Calculated properties

uncovered Cu(111) vs. NH2/NH-terminated amorphous Si3N4 (4.3 and 4.3 per nm² respectively), initial uptake of tetrakis(tert-butoxo)hafnium after the inhibitor pyridine (100 Pa; a full layer wherever it stays), precursor partial pressure 10 Pa; transition-state theory on r²SCAN+rVV10 (no better than guessing on published processes) (remark: this method missed its lab check on sticking probabilities; first steps on ideal surfaces, not a film's selectivity; one patch of a glass that a learned potential made; the limits are for a further step that takes 1 s or no time; the slab has a lower form; this approach missed its lab check on selectivity; uptake on Cu(111) is rough); lower bound on log10(r_uptake on Cu(111) / r_uptake on Si3N4) at 350 °C -1.1; upper limit of log10 of the uptake rate on Cu(111) over that on Si3N4 at 350 °C 2.6